HSE06-D3//r2SCAN+rVV10 gives aniline adsorbed on fluorinated rutile TiO2(110), with 5.2 terminal F and 5.2 bridging F per nm² (coverage 0.87 per nm², intact) (remark: not checked against measurements; the program warned about an electronic state; the gap nearly closes, so it's sensitive to the cell and method; depends on the slab's thickness; the surface is metastable, as it has a lower form) a ΔE_ads (negative means binding) of -0.93 eV.

r2SCAN+rVV10 predicts that trisilylamine adsorbed on dried amorphous SiO2, with strained, exposed Si and 1.4 free OH per nm² (coverage 0.69 per nm², intact) (remark: this method missed its lab check; one small patch, and a learned potential made the glass; the surface is metastable, as it has a lower form; at best metastable, as a reacted form is lower in r2SCAN+rVV10) has a ΔE_ads (negative means binding) of -1.23 eV.

HSE06-D3//r2SCAN+rVV10 gives AlMe2Cl adsorbed on fluorinated monoclinic HfO2(-111), with 18.3 F per nm² (coverage 0.76 per nm², intact) (remark: not checked against measurements; counts from the monomer, though the vapour can be largely dimers; the surface is metastable, as it has a lower form; a bond of the surface opens) a ΔE_ads (negative means binding) of -1.58 eV.

RPBE-D3//r2SCAN+rVV10 gives HfCl4 adsorbed on a fluorinated α-Al2O3(1-102) surface bearing 8.2 terminal F/nm² and 8.2 bridging F/nm² (coverage 0.82 per nm², intact) (remark: not checked against measurements; partly dissociated, with a bond stretched by over 18%; the surface is metastable, as it has a lower form; at best metastable, as a reacted form is lower in r2SCAN+rVV10; a bond of the surface opens) a ΔE_ads (negative means binding) of -1.29 eV.

RPBE//rev-vdW-DF2 predicts that MoO2(acac)2 adsorbed on Mo(110) precovered with 4.6 H per nm² (1.75 nm² cell, acac: acetylacetonate) (remark: the same calculation in rev-vdW-DF2 missed its lab check on clean surfaces; an adsorbed state may be short-lived) has a binding energy to the surface (negative if bound) of -2.48 eV and a change in E_ads with respect to the pristine surface (positive = less strongly bound) of 0.26 eV.

ωB97M-V//r2SCAN+rVV10 gives CF2 over fluorinated β-Ga2O3(010) bearing F at 2.9 nm⁻² in terminal and 8.7 nm⁻² in bridging sites (coverage 0.73 per nm², intact) (remark: not checked against measurements; the surface is metastable, as it has a lower form; a bond of the surface opens) a ΔE_ads (negative means binding) of -1.65 eV.

HSE06-D3//r2SCAN+rVV10 gives H2O on a suspended single layer of MoS2 (coverage 0.72 per nm², intact) (remark: not checked against measurements) a ΔE_ads (negative means binding) of -0.16 eV.

ωB97M-V//r2SCAN+rVV10 predicts that B2H6 on Si0.5Ge0.5(100) with Si–OH and Ge–H on every dimer, arranged on alternate sides of the row (coverage 0.82 per nm², intact) (remark: not checked against measurements; one random arrangement of the alloy) has a ΔE_ads (negative means binding) of -0.32 eV.